First-principles data

Q: What does DFT (r2SCAN) give for Sc4CoPd3 [P4/mmm]?
A: The Sc 3d PDOS per atom integrated over occupied states is 1.8, the normalized first moment of the occupied Sc 3d projected density of states about E<sub>F</sub> is -2.29 eV, the Co 3d PDOS per atom integrated over occupied states is 7.8, the normalized first moment of the occupied Co 3d projected density of states about E<sub>F</sub> is -2.10 eV, the Pd 4d PDOS per atom integrated over occupied states is 9.3 and the normalized first moment of the occupied Pd 4d projected density of states about E<sub>F</sub> is -3.77 eV.